DFT (LDA) predicts that Rh3RuZr4 [Amm2, no. 38] has a density of states within about 0.4 eV of the Fermi level of 0.525 states/eV per atom.